DFT results

formula & space group & system & functional & remark & result \\
\hline
Al$_2$Cu$_2$IrAg & Fmm2 & - & DFT-r2SCAN & - & formation energy -0.02 eV per atom \\
Mn3Zn11 & Immm & -3% biaxial strain in the (001) plane & optPBE-vdW & - & calculated band gap 0.00 eV \\
Mo$_2$HfS$_8$ & P-3m1 & - & HSE06+D3 & - & calculated E$_g$^dir 1.291 eV; directionally averaged hole effective mass (harmonic mean) 0.775 m0 \\
VFe2 & Fd-3m & - & RPA@PBEsol & doubtful: it includes the strain energy of another functional's geometry & formation energy 0.08 eV per atom \\
Ga$_6$AuSr & P4/mmm & - & DFT-PBEsol & without LO-TO splitting & maximum zone-center phonon frequency (no LO-TO splitting) 227 cm^-1 \\
TiHfC & R3m & - & DFT-r2SCAN & - & lattice parameter a 6.350 Å; unit-cell parameter c 15.43 Å; ρ$_{calc}$ 8.818 g cm⁻³; mean NN distance 2.163 Å \\
Fe$_9$Hf$_2$Sc & R-3m & -4.5% uniaxial strain along [0001] & PET-OMat-S (machine-learned potential) & - & cell volume per atom 13.2 Å^3/atom \\
Rh$_2$MnTi & Pmmm & - & MS0 & - & calculated band gap 0.00 eV \\
ordered Ge$_{0.5}$Sn$_{0.5}$O$_2$ & C2 & - & MACE-MPA-0 (machine-learned potential) & - & formation energy -1.63 eV per atom \\
Ta6WMo & Cmmm & - & DFT-PBEsol & - & cell volume per atom 17.0 Å^3/atom \\
carbon tetraiodide & I-42m & - & HSE06+D3 & - & onset of the high-absorption region (α ≥ 10/μm) 3.504 eV; optical reflectivity at a wavelength of 589 nm 12.57 %; index of refraction at 589 nm 2.099; extinction coefficient κ (λ = 589 nm) 0.000; index of refraction at 193 nm 1.756; extinction coefficient κ (λ = 193 nm) 0.490 \\
Sn$_3$Si$_6$C & Imm2 & +1% biaxial strain in the (001) plane & mBEEF & - & calculated band gap 0.00 eV \\
CuMo$_2$Al$_3$ & P4/mmm & +2% biaxial strain in the (001) plane & DFT-r2SCAN & - & N(E) within ~0.2 eV of E$_F$ 0.526 states/eV per atom; energy relative to the unstrained structure 9.524 meV atom⁻¹; average in-plane normal stress (+ tensile, − compressive) 4.951 GPa \\
B$_2$NP & Pmn2$_1$ & - & DFT-r2SCAN & - & calculated band gap 0.60 eV \\
L10 IrTi & - & -0.8% uniaxial strain along [110] & DFT-r2SCAN & - & N(E) within ~0.2 eV of E$_F$ 0.878 states/eV per atom; avg. Fermi velocity v$_F$ 4.530 10⁵ m/s; energy relative to the unstrained structure 0.498 meV atom⁻¹; longitudinal stress in uniaxial tension (+) or compression (−) -1.496 GPa \\
RuCrCoGa & F-43m & - & DFT (LDA) & - & N(E) within ~0.2 eV of E$_F$ 0.697 states/eV per atom; avg. Fermi velocity v$_F$ 1.015 10⁵ m/s; spin polarization near the Fermi level 91.34 %; largest local magnetic moment (spin contribution) 1.523 Bohr magnetons \\
B4P3Bi & I-42m & - & DFT-r2SCAN & - & single-crystal elastic constant C13 70.05 GPa; single-crystal elastic constant C33 291.7 GPa; single-crystal elastic constant C44 157.8 GPa; isotropic Poisson ratio (VRH) 0.137; longitudinal wave velocity of the polycrystalline aggregate 7.811 km/s; transverse sound velocity v$_t$ of the polycrystalline aggregate 5.068 km/s \\
Ir4Cu5Al3 & P3m1 & - & HISS+SOC & - & calculated band gap 0.00 eV \\
Rh$_3$CaGe$_2$ & P6/mmm & -1% uniaxial strain along [0001] & DFT-HSE06 & - & energy relative to the unstrained structure 1.204 meV atom⁻¹; longitudinal stress in uniaxial tension (+) or compression (−) -2.110 GPa \\
thionyl dichloride & P2$_1$/c & at 4 GPa & SevenNet-0+D3(BJ) (machine-learned potential) & - & cell volume per atom 17.2 Å^3/atom \\
Zr$_2$BP & Cmcm & - & DFT-r2SCAN & - & bulk modulus 125 GPa \\
ordered AlP$_{0.8}$Sb$_{0.2}$ & R3m & +1.5% uniaxial strain along [0001] & PET-OMat-S (machine-learned potential) & - & cell volume per atom 22.6 Å^3/atom \\
VSi2C3 & Cmc21 & on the lattice of MoSi2C3 & DFT-r2SCAN & - & calculated band gap 0.00 eV \\
Rb2HgF6 & Fm-3m & -0.8% uniaxial strain along [001] & MS1 & doubtful: the average over energy may be far from the value at the Fermi level itself, and can even change the other way & N(E) within ~0.2 eV of E$_F$ 0.954 states/eV per atom \\